Calculated properties

compound, symmetry, case, method, result
TlCdInBr6 (11-20) surface, "P312, #149", 3.5 Å thick layer, DFT-LDA, theoretical minimum vertical band gap 3.342 eV
Mg4YPt2 (001) surface, "P4_2/mnm, #136", 8.9 Å thick layer, vdW-DF, work function Φ 3.29 eV
ZrTa2N, "P4/nmm, #129", "boron at the nitrogen position, 1 out of 8", HSE, DOS within ~0.4 eV of EF 0.483 states/eV per atom
hafnium trisulphide (HfS3), "P2_1/m, #11", "gold at the sulfur position (site 1 of 3), 1 out of 24", rVV10, energy of substitution 1.32 eV
RuAsTe, P-1, -, HSE, theoretical largest gap near EF 1.705 eV; theoretical ε(lowest unoccupied) − ε(highest occupied) 1.705 eV
Ca2Pt3CuGa4, "P-4m2, #115", "gold at the copper position, 1 out of 4", HSE, DOS within ~0.4 eV of EF 0.373 states/eV per atom
MgZr6Sn, "P-6m2, #187", -, GGA-PBEsol, DOS within ~0.4 eV of EF 0.895 states/eV per atom
TaPt2, I4/mmm, -, GGA-PBEsol, formation enthalpy -0.75 eV atom⁻¹
HfZrSe4I4, "P1, #1", -, BEEF-vdW, theoretical bandgap energy 1.27 eV
rock-salt GaTe, Fm-3m, "P substituting for Te, 1 in 16", GGA-PBEsol, energy of substitution 0.53 eV
HfTiNbSn, -, "film with its surfaces parallel to the (110) planes, thickness of about 12 Å, with substitution of the outermost Sn by Pb", rMS-RPBEl, DOS within ~0.2 eV of EF 0.967 states/eV per atom
Ti2Ge, -, "film with its surfaces parallel to the (10-10) planes, thickness of about 12 Å, with substitution of the outermost Ti by W", GGA-PBEsol, DOS within ~0.2 eV of EF 0.767 states/eV per atom